DFT results

compound; symmetry; system; functional; remark; surface formation energy [J m⁻²]
TiHfCN; P4/mmm; (110) surface, 4.5 Å film; GGA-PBE; -; 1.5
(10-10)-oriented CoNi2Si6 surface; P-3m1, trigonal; film thickness 6.6 Å; r²SCAN; doubtful: it includes the strain energy of another functional's geometry; 1.8
(0 1 0)-oriented TiTaSi4 surface; Amm2, orthorhombic; film thickness 5.3 Å; PW91; doubtful: it includes the strain energy of another functional's geometry; 1.8
(1 0 0)-oriented MoGeSi surface; I4mm, tetragonal; film thickness 11.5 Å; GGA-PBEsol; doubtful: it includes the strain energy of another functional's geometry; 2.5
(1 0 0)-oriented tetragonal tungsten trioxide surface; P4/ncc, tetragonal; film thickness 5.3 Å; GGA-PBE; -; 0.8
Sb2InP3; P-6m2; (11-20) surface, 9.3 Å film; GGA-PBE; -; 0.2
Pd2AuSn2; P3m1; (11-20) surface, 4.4 Å film; PET-OMat-S (machine-learned potential); -; 0.7
potassium phosphide (K3P); P63/mmc, hexagonal; (0001) surface, film thickness 20.3 Å; PBE+D3; doubtful: it includes the strain energy of another functional's geometry; 0.3
(11-20)-oriented ordered Sc0.5Al0.5N surface; P3m1, trigonal; film thickness 10.0 Å; GGA-PBE; -; 1.3
(11-20)-oriented 2H-LiNbS2 surface; P63/mmc, hexagonal; film thickness 5.1 Å; GGA-PBE; -; 1.3
magnesium metasilicate (MgSiO3); C2/m, monoclinic; (1 0 0) surface, film thickness 6.2 Å; rigid-ion Morse (force field); -; 0.9
MnFeAl2Sn2; P-4m2; (001) surface, 6.0 Å film; GGA-PBEsol; -; 1.0
Al2PAs; Pmn21; (100) surface, 3.9 Å film; rSCAN; doubtful: it includes the strain energy of another functional's geometry; 0.7
(1 1 0)-oriented NbRh surface; P4/mmm, tetragonal; film thickness 8.0 Å; PET-OMat-S (machine-learned potential); -; 2.3
CoNiSi4; C2/m; (100) surface, 18.5 Å film; GGA-PBEsol; -; 1.5
(1 1 0)-oriented MoCrAl surface; I4mm, tetragonal; film thickness 4.4 Å; r²SCAN; doubtful: it includes the strain energy of another functional's geometry; 2.3